Calculated properties

- ScZr2N3, (10-10) film, about 11 Å thick ({211} on the underlying cubic axes), with O for the outermost N: HSE06 density of states within about 0.2 eV of the Fermi energy 0.278 states/eV per atom
- CaIn4Zn, (110) slab, slab thickness of about 13 Å, indexed in the ordered cell, Ca atoms nearest the surface replaced with Sr: GAM (remark: doubtful) density of states within about 0.2 eV of the Fermi energy 0.458 states/eV per atom
- AuBa2Mg (P4/mmm, tetragonal), (110) face, 8.5 Å slab: PBEsol density of states within about 0.2 eV of the Fermi energy 1.113 states/eV per atom
- V5MoMn4 (P4/mmm): PBEsol density of states within about 0.2 eV of the Fermi energy 0.604 states/eV per atom, G_Hill 98.27 GPa, Young's modulus E in the Hill approximation 261.6 GPa, C11 468.3 GPa, C12 154.0 GPa, C13 152.4 GPa